tetragonal KNa₂CrO₄(100) slab [I4̄2m], film thickness 11.5 Å / HSE06 / highest spin moment of any atom: 0.840 μB
LiRaFeF6 [P312], (11-20) surface, 10.6 Å film / r2SCAN / highest spin moment of any atom: 4.163 μB
rhombohedral VIn₂AlO₆ [R3] / EV93 / highest spin moment of any atom: 1.850 μB
monoclinic SrNi₂F₆ [C2/m] / LDA+U / highest spin moment of any atom: 1.736 μB